Computed values

Task: estimate the harmonic transition-state theory on optB88-vdW//rev-vdW-DF2 result for dissociation of adsorbed HF into F* and H* on Mo(110) at a F precoverage of 10.7 nm⁻² (1.12 nm² cell) (remark: the same calculation in rev-vdW-DF2 missed its lab check on clean surfaces' barriers; an adsorbed state may be short-lived; the layer has a lower arrangement that the search missed; the layer rearranges into a higher form than its reference, and a lower one may exist).
Answer: base-10 logarithm of the forward reaction rate constant in s⁻¹ at 200 °C 9.3, base-10 logarithm of the forward reaction rate constant in s⁻¹ at 300 °C 10.1 and base-10 logarithm of the forward reaction rate constant in s⁻¹ at 400 °C 10.6